formula & symmetry & method & result \\
\hline
Ba6Cd2In & Fmmm & r2SCAN & unscreened Drude ħω_p 2.78 eV; lowest unscreened intraband plasma energy over electric-field directions 2.38 eV; position of the lowest plasmon resonance 7.66 eV; −ε1/ε2 at 633 nm 0.71; total solar absorptance of an opaque surface 44 %; visible light transmittance of a 10 nm film 50 % \\
hexagonal CaMg6Zn6 & P6/mmm & r2SCAN & minimum Zn–Zn interatomic distance 2.70 Å; nearest-neighbour bond length d(Mg–Zn) 2.78 Å; nearest-neighbour bond length d(Ca–Mg) 3.11 Å \\